LiHoP4O12 (C2/c) by r²SCAN -> Li phonon band center 389 cm-1, Ho phonon band center 127 cm-1, P phonon band center 646 cm-1, O phonon band center 538 cm-1
HoScO3 (Pnma) by r²SCAN -> mean on-site force constant Φ_ii of Ho 229 N/m, mean on-site force constant Φ_ii of Sc 282 N/m, mean on-site force constant Φ_ii of O 181 N/m
Mn2GaCr3S8 (R-3m), T/K = 600 by r²SCAN -> phonon thermal conductivity (κ_ph) 5.2 W m⁻¹ K⁻¹, isotopically pure lattice thermal conductivity 5.2 W m⁻¹ K⁻¹, phonon thermal conductivity κ_ph in grains of size 100 nm 3.1 W m⁻¹ K⁻¹, lattice thermal diffusivity α_L 2.4 mm²/s, volumetric heat capacity at constant volume 2.16 MJ/(m³ K), heat-capacity-weighted relative anharmonic linewidth (% of phonon frequency) 2.1
CaVSb2O8 (Cmmm) by HSE -> optical permittivity ε_opt 4.40, refractive index (RI) 2.10, optical anisotropy Δn 0.206, below-bandgap Fresnel reflectance 0.126, electronic polarizability α_e 18.0 Å³ per formula unit
hexagonal MgB2, Mg 2p level, reference: magnesium, in space group 194 by r²SCAN -> E_B referred to the Fermi level 49.32 eV, core-electron binding energy shift (ΔCEBE) -0.18 eV, initial-state shift -0.89 eV, final-state screening contribution to the chemical shift 0.71 eV
Pd2OF2 (I41/amd) by r2SCAN+SOC (remark: The undoped crystal's own electrons and holes change the coefficient by 10 μV/K or more up to 10¹⁹ per cm³ at 900 K, and the second set's often at heavier doping and lower temperature too. Those values, of which some even have their sign reversed, hang on the gap, and on giving electrons and holes the same relaxation time. r2SCAN usually makes a gap too narrow. HSE06 gives these bands a gap of 2.87 eV; The holes are so heavy that they may hop rather than move in bands, which the calculation assumes) -> Seebeck tensor component S_aa at 600 K without doping -382 μV K⁻¹, Seebeck tensor component S_aa at 900 K without doping -366 μV K⁻¹, Seebeck tensor component S_cc at 600 K without doping -688 μV K⁻¹, Seebeck tensor component S_cc at 900 K without doping -503 μV K⁻¹
Mn2FeNbO6 (R3), at 600 K by r2SCAN+U -> phonon thermal conductivity in the a direction inside one 100 nm grain 2.5 W m⁻¹ K⁻¹, phonon thermal conductivity in the b direction inside one 100 nm grain 2.5 W m⁻¹ K⁻¹, c-axis κ_ph within one 100 nm crystallite 2.2 W m⁻¹ K⁻¹
CoNiSi4 (P4/mmm) by r²SCAN -> per-axis rms displacement of Co atoms from equilibrium at 0 K 0.036 angstrom, per-axis rms displacement of Ni atoms from equilibrium at 0 K 0.038 angstrom, per-axis rms displacement of Si atoms from equilibrium at 0 K 0.045 angstrom
NaBeSb (P6_3/mmc), p-type carriers by HSE06+SOC -> peak thermoelectric power factor per relaxation time at 300 K 5.5 ×10¹⁰ W/(m K² s), peak thermoelectric power factor per relaxation time at 600 K 19 ×10¹⁰ W/(m K² s), peak thermoelectric power factor per relaxation time at 900 K 48 ×10¹⁰ W/(m K² s)
ordered inverse spinel Mg2TiO4, p-type carriers by r2SCAN+SOC (remark: The holes are so heavy that they may hop rather than move in bands, which the calculation assumes) -> Seebeck coefficient α for a doping density of 1e+18/cm³ at 300 K 775 μV K⁻¹, Seebeck coefficient α for a doping density of 1e+19/cm³ at 300 K 576 μV K⁻¹, Seebeck coefficient α for a doping density of 1e+20/cm³ at 300 K 378 μV K⁻¹, Seebeck coefficient α for a doping density of 1e+21/cm³ at 300 K 183 μV K⁻¹
stannite-type Cu2FeGeSe4, T/K = 300 by r²SCAN -> lattice thermal conductivity along the a axis 7.1 W m⁻¹ K⁻¹, lattice thermal conductivity along the b axis 7.1 W m⁻¹ K⁻¹, c-axis lattice thermal conductivity 6.3 W m⁻¹ K⁻¹
gamma-MgAgSb by r2SCAN+rVV10 -> mean on-site force constant Φ_ii of Mg 49 N/m, mean on-site force constant Φ_ii of Ag 86 N/m, mean on-site force constant Φ_ii of Sb 100 N/m
Ta3B4 (Immm) by PBEsol+SOC -> resistivity at 300 K with current parallel to a 9.0 uOhm cm, ρ (I ∥ b) at 300 K 11 uOhm cm, ρ_c(300 K) 12 uOhm cm
SrCu3Mn4O12 (Im-3) by r2SCAN+U -> per-axis rms displacement of Sr atoms from equilibrium at 0 K 0.034 angstrom, per-axis rms displacement of Cu atoms from equilibrium at 0 K 0.038 angstrom, per-axis rms displacement of Mn atoms from equilibrium at 0 K 0.034 angstrom, per-axis rms displacement of O atoms from equilibrium at 0 K 0.052 angstrom
Ca2Fe2O7 (Imma) by r2SCAN+U -> Ca phonon band center 203 cm-1, Fe phonon band center 300 cm-1, O phonon band center 396 cm-1
PbBAsO5 (P31) by r²SCAN -> maximum phonon wavenumber 1135 cm-1, highest zone-center longitudinal optical phonon frequency 1128 cm-1, phonon band center 451 cm-1, equivalent Debye temperature for the first phonon frequency moment 865 K, largest phonon DOS gap 35 cm-1, zero-point vibrational energy 83.8 meV/atom
Sr4PtO6 (R-3c) by r²SCAN -> combined compliance S11 + S12 (0 K) 5.21 1/TPa, elastic compliance constant s13 at T = 0 K -1.55 1/TPa, elastic compliance constant s33 at T = 0 K 5.63 1/TPa
Ba3SnS4 (Pmm2) by r2SCAN+rVV10 and r2SCAN -> Fröhlich electron-phonon coupling parameter for holes 2.56, h⁺ polaron binding energy 67 meV, polaron mass for holes 1.2 m₀, effective LO phonon energy ħω_LO 25 meV
TbCo2Si2 (I4/mmm) by r²SCAN -> plasma frequency ω_p 4.1 eV, ⟨v_F²⟩^(1/2) 0.47 ×10⁶ m/s, sum of the spin-up and spin-down DOS at the Fermi energy 0.43 per eV per atom, electron-phonon coupling strength 0.18, electron-phonon coupling parameter for transport 0.20, phonon energy at which the cumulative transport electron-phonon coupling reaches half its total 23 meV
vimsite (CaB2O2(OH)4), electron transport by r2SCAN+SOC -> Seebeck coefficient α for a doping density of 1e+18/cm³ at 600 K -508 μV K⁻¹, Seebeck coefficient α for a doping density of 1e+19/cm³ at 600 K -312 μV K⁻¹, Seebeck coefficient α for a doping density of 1e+20/cm³ at 600 K -135 μV K⁻¹
BiCuW2O8 (P-1) by r²SCAN -> Kurtz–Perry effective second-harmonic generation coefficient d_KP 0.00 pm/V, largest nonlinear optical coefficient d with fundamental and second harmonic polarised in the same direction 0.00 pm/V
GeS2 (P4_2/nmc), electron transport by HSE06+SOC -> maximum power factor per unit relaxation time (PF/τ) for Seebeck magnitudes ≥ 100 μV/K at 300 K 2.0 ×10¹⁰ W/(m K² s), maximum power factor per unit relaxation time (PF/τ) for Seebeck magnitudes ≥ 100 μV/K at 600 K 58 ×10¹⁰ W/(m K² s)
ZnSeO3 (Pbca) by r²SCAN -> mean CLTE (100 K) 7.4 ppm/°C, mean CLTE (200 K) 11.0 ppm/°C, mean CLTE (300 K) 12.4 ppm/°C, mean CLTE (400 K) 13.1 ppm/°C, mean CLTE (500 K) 13.5 ppm/°C
AuInSe2 (P4_2/m), T/K = 300 by r2SCAN+rVV10 -> median v_g of heat-carrying phonons along the direction of lowest κ 0.77 km/s, median heat-carrier lifetime in the least thermally conductive direction 7.9 ps